First-principles data

WC predicts that Zn$_5$S$_3$SeTe (Imm2, orthorhombic) (-1% biaxial strain in the (001) plane) (remark: doubtful) has a hole effective mass (harmonic mean over directions) of 0.460 m₀. PBE+D3(BJ) gives RbK5I6 (#12) a hole effective mass (harmonic mean over directions) of 1.003 m₀. LDA gives ScTaO4 (P21) (remark: doubtful) a hole effective mass (harmonic mean over directions) of 2.916 m₀. PBE+D3(BJ) gives Al2SeS (P-6m2) a hole effective mass (harmonic mean over directions) of 0.512 m₀. r²SCAN+D3(BJ) gives tetragonal LLTO (LaLiTi$_2$O$_6$) (remark: doubtful) a hole effective mass (harmonic mean over directions) of 1.220 m₀. GLLB-SC gives KAlSiO$_4$ (P31c, trigonal) (remark: doubtful) a hole effective mass (harmonic mean over directions) of 2.694 m₀. GGA-PBE gives InScF6 (P-3m1) (remark: doubtful) a hole effective mass (harmonic mean over directions) of 3.711 m₀. GGA-PBE gives MgZnSe2 (Cm) a hole effective mass (harmonic mean over directions) of 0.387 m₀. revPBE+D3(BJ) predicts that rock salt LiCl (Fm-3m, cubic) (remark: doubtful) has a hole effective mass (harmonic mean over directions) of 1.133 m₀. r²SCAN predicts that BaSc2SnO6 (R32) (remark: doubtful) has a hole effective mass (harmonic mean over directions) of 1.895 m₀. vdW-DF-cx+U predicts that ordered Cd$_{0.5}$Zn$_{0.5}$Te (R3m, rhombohedral) has a hole effective mass (harmonic mean over directions) of 0.186 m₀. LDA gives berlinite (AlPO$_4$) (remark: doubtful) a hole effective mass (harmonic mean over directions) of 3.866 m₀. LAK predicts that YSc$_2$InN$_4$ (I-4m2, tetragonal) has a hole effective mass (harmonic mean over directions) of 0.444 m₀. GGA-PBEsol gives ordered In$_{0.4}$Al$_{0.6}$P (Imm2, orthorhombic) a hole effective mass (harmonic mean over directions) of 0.421 m₀. GGA-PBE gives Sr$_3$ZrTi$_2$O$_9$ (P4/mmm, tetragonal) a hole effective mass (harmonic mean over directions) of 1.473 m₀. GGA-PBEsol predicts that KLaTi2O6 (Amm2) (-2% uniaxial strain along [100]) (remark: doubtful) has a hole effective mass (harmonic mean over directions) of 1.242 m₀.